Simulation summary

amorphous Ga-Zn oxide (Ga:Zn = 5:1), O atom (bonded to 3 Ga at 1.89 to 1.92 Å), defect-free, quenched sample 8 | LAK on r2SCAN geometries (remark: such values missed their lab check; a learned potential made the glass) | quadrupole coupling C_Q of ¹⁷O 5.43 MHz
WS2 (2H polytype, P63/mmc) containing 7.7×10²⁰ Sb atoms per cm³ on 2.08% of its S lattice sites, bulk layered structure, periodically repeated neutral impurities, r2SCAN+rVV10 lattice of the pure host, spin-orbit coupling not included | TASK on r2SCAN+rVV10 geometries (remark: the same calculation in HSE06 missed its lab check) | optical effective mass (undoped host with as many holes in rigid bands) 0.760 m_e | unscreened plasma energy (undoped host with as many holes in rigid bands) 1.18 eV
hafnium (Hf) (P63/mmc), substitutional Pt | r²SCAN (remark: not checked against measurements) | solution energy (against bulk Pt) -1.19 eV
AlN(0001) with 3/4 ML of F (1 ML = one per top-layer Al atom), surface Al atom (bonded to F and 3 N; 1.8 Å below the adsorbate-free surface's top heavy atom) beside reacted ZnEt2 (split into C2H5Zn (on F) and C2H5 (on Al)), adsorbed at a surface density of 1.00 × 10¹⁴ per cm² | r2SCAN ΔSCF on r2SCAN+rVV10 geometries (remark: its lab check passed, but had no case like this; the slab has an unscreened polarization field; the slab's own field lowers the top's lines by roughly 0.55 eV against the substrate's; other products may be lower) | core-level Al 2p3/2 binding-energy shift (relative to the substrate's own line) -0.03 eV | initial-state part of the Al 2p3/2 shift (relative to the substrate's own line) -0.34 eV
amorphous phase of In-Ga-Zn-O with 2:1:2 cation stoichiometry, O atom (bonded to 2 In and 2 Zn; to 2 In and 1 Zn without the defect; 3.46 Å from the defect) at an O vacancy (charge +2; the missing O was bonded to 1 In, 1 Ga and 1 Zn; nearest metals Ga at 1.9 Å, Zn at 2.0 Å, In at 2.6 Å, Ga at 3.3 Å and Ga at 3.3 Å) | LAK on r2SCAN geometries (remark: such values missed their lab check; a learned potential made the glass; includes a lasting rearrangement of the glass) | quadrupole coupling C_Q of ¹⁷O -1.71 MHz
oxygen-transfer redox reaction IrCl3(g) + N2O(g) → IrOCl3(g) + N2(g) | CCSD(T)//ωB97X-D3(BJ) (remark: the same calculation in ωB97M-V missed its lab check on transition metals' reaction enthalpies; strong spin-orbit coupling is left out) | reaction enthalpy at 298 K -235.0 kJ/mol
the gas-phase dissociation BMe2(SiMe3)⁺ → BMe(SiMe3)⁺ + CH3 | ωB97M-V//ωB97X-D3(BJ) (remark: not checked against measurements) | dissociation energy at 0 K 2.20 eV
additional C atom in a-MoN, one supercell, lowest-energy site, neighbors Mo 2.06, Mo 2.12, Mo 2.16, Mo 2.18, Mo 2.22, Mo 2.31 Å, no zero-point energy | PBEsol on rescaled r2SCAN geometries (remark: not checked against measurements; a most stable site has a host atom moved to another place, and a lower one may have been missed; a learned potential made the glass) | solution energy at the most stable site (per atom, from diamond) 0.49 eV
α-quartz SiO2 (P3221), P on Si's site next to interstitial O, net spin 0 μB at charge +1 and 1 μB at charge 0, in a metastable form at charge 0 | DD-r2SCAN | transition level above valence band (+1/0) 4.27 eV | transition level below conduction band (+1/0) 6.31 eV
CaO (100) surface, no adsorbates, reaction Ca* + CH3OH(g) → Ca(OCH3)* + H* (on O) at a top Ca atom (originally bonded to 5 O), 1.37 nm² surface cell | RPBE//r2SCAN+rVV10 (remark: not checked against measurements) | reaction energy of the ligand's uptake -0.57 eV
CH3NCCH2(ads) on Ni2Al3(10-11) with Al termination | rev-vdW-DF2 | shortest bond from adsorbate C to surface Al 2.04 Å | shortest bond from adsorbate N to surface Al 1.95 Å | longest C-H bond length within the adsorbate 1.11 Å | C-C bond length within the adsorbate 1.43 Å | longest C-N bond length within the adsorbate 1.47 Å
the gas-phase insertion SiBr4 + GeH2 → GeH2BrSiBr3 | PW6B95-D3(BJ)//ωB97X-D3(BJ) | reaction enthalpy at 298 K -174.5 kJ/mol